Q: What does HSE06 hybrid DFT give for oxygen interstitial close to the amorphous Al$_{2}$O$_{3}$/amorphous InGaZnO$_{4}$ interface (located 1.5 Å from interface 2 within a-InGaZnO$_{4}$, at q = 0 bonded to 1 Al + 1 O, at q = -2 bonded to 1 Al + 2 In) (remark: one site in one model; includes a wider rearrangement of the stack; not converged with the cell's size; this method missed its lab check)?
A: The 0/-2 CTL referenced to the VBM of amorphous InGaZnO$_{4}$ is 1.45 eV, the E$_{C}$ − E$_{t}$ (0/-2, a-InGaZnO$_{4}$) is 1.18 eV, the 0/-2 CTL referenced to the VBM of amorphous Al$_{2}$O$_{3}$ is 1.33 eV and the E$_{C}$ − E$_{t}$ (0/-2, a-Al$_{2}$O$_{3}$) is 4.11 eV.

Q: What does HSE06 hybrid DFT give for the Zn interstitial at the a-SiO$_{2}$/a-InGaZnO$_{4}$ interface, structural model 2 (0.7 Å from interface 1 in a-SiO$_{2}$, bonded to 4 O for q = +2 and to 4 O for q = 0) (remark: one site in one model; includes a wider rearrangement of the stack; not converged with the cell's size; this method missed its lab check)?
A: The +2/0 CTL referenced to the VBM of amorphous InGaZnO$_{4}$ is 2.36 eV, the E$_{C}$ − E$_{t}$ (+2/0, a-InGaZnO$_{4}$) is 0.26 eV, the +2/0 CTL referenced to the VBM of amorphous SiO$_{2}$ is 3.80 eV and the E$_{C}$ − E$_{t}$ (+2/0, a-SiO$_{2}$) is 3.68 eV.